Simulation summary

According to DFT-HSE06, Ga2InB2P5 (No. 8) has an electron effective mass of 0.35 electron masses.